Ba3O8P2 [R-3m, #166], point defect F(O); the study of a defect in HSE06 (on r²SCAN's structures); dopant donor level below the conduction-band bottom, by HSE06 2.22 eV; defect's acceptor level by HSE06, above the valence-band top 4.78 eV; defect's deepest level by HSE06, from the nearer band edge 2.22 eV
O5PaV [Pnma, #62], point defect F(O); the study of a defect in HSE06 (on r²SCAN's structures); dopant donor level below the conduction-band bottom, by HSE06 1.21 eV; defect's deepest level by HSE06, from the nearer band edge 1.21 eV
LaO4Ta [P2/c, #13], point defect F(O); the study of a defect in HSE06 (with r²SCAN's lattice and size correction); dopant donor level below the conduction-band bottom, by HSE06 0.79 eV; defect's deepest level by HSE06, from the nearer band edge 0.79 eV
wolframite-type ScTaO4 [P2/c], Zr on Sc's site; the study of a defect in HSE06 (on r²SCAN's structures); dopant donor level below the conduction-band bottom, by HSE06 0.47 eV; defect's deepest level by HSE06, from the nearer band edge 0.47 eV
Al7Mg4Na15O30Sn4 [C2, #5], point defect F(O); a hydrogen-like model (on r²SCAN's band mass) (remark: a hydrogen-like estimate); dopant donor level below the conduction-band bottom, by HSE06 0.08 eV; defect's deepest level by HSE06, from the nearer band edge 0.08 eV
BiO4P [I4_1/amd, #141], point defect F(O); the study of a defect in HSE06 (on r²SCAN's structures); dopant donor level below the conduction-band bottom, by HSE06 1.45 eV; defect's acceptor level by HSE06, above the valence-band top 4.44 eV; defect's deepest level by HSE06, from the nearer band edge 1.45 eV